First-principles data

Within DFT (r2SCAN), a Ga atom (neighbours O at 1.82, 1.83 and 1.89 Å; H at 1.59 Å; nearest metal In at 3.19 Å; 1.59 Å from the defect) at an O vacancy holding one H (charge +1; as H on metal; the missing O was bonded to 2 In and 1 Ga; nearest metals Ga at 1.8 Å, In at 2.3 Å, In at 2.4 Å, Ga at 3.3 Å and Zn at 3.4 Å) in InGaZnO<sub>4</sub> (amorphous, low density, 4.75 g/cm³) (remark: such values missed their lab check; a learned potential made the glass) is found to have a ⁷¹Ga NMR quadrupolar coupling parameter C_Q of 12.2 MHz and a quadrupole asymmetry parameter η of 0.34.